Calculated properties

Within r2SCAN+rVV10//rev-vdW-DF2, MoO2F2 adsorbed on the Mo(110) surface precovered with 14.3 × 10^14 Al atoms/cm² (supercell area of 1.12 nm²) (remark: the same calculation in rev-vdW-DF2 missed its lab check on clean surfaces; an adsorbed state may be short-lived; it may split as it lands) is found to have an adsorption energy (negative if bound) of -4.06 eV and a change in adsorption energy from the clean surface (positive if weaker) of 0.48 eV.
Within ωB97M-V//r2SCAN+rVV10, RuO4 adsorbed on hydroxylated bixbyite In2O3(111), with 3.4 bridging OH per nm² (coverage 0.56 per nm², intact) (remark: not checked against measurements) is found to have an adsorption energy (negative if bound) of -0.83 eV.